First-principles data

Q: What does r2SCAN+rVV10 give for the etch step (*CH2)2(*O)SiF + HF(g) + H2O(g) → (*CH2)2SiF2 + *OH + H2O(g) (HF breaking the Si-O back bond, with H2O as the proton's relay; CH2 in place of two of the site's O neighbours) on SiO₂(101) surface in the α-cristobalite phase with a silanol number of 4.9 OH/nm² (single silanols) (1.63 nm² cell)?
A: The vibrational zero-point term in the energy of co-adsorption of both unreacted molecules is 0.19 eV and the vibrational zero-point energy of the separated products relative to that of the separated reactants is 0.09 eV.